## HfZrTiN in Cm, 1 + 1 superlattice
SevenNet-0 (machine-learned potential) results
E_form: -1.0 eV per atom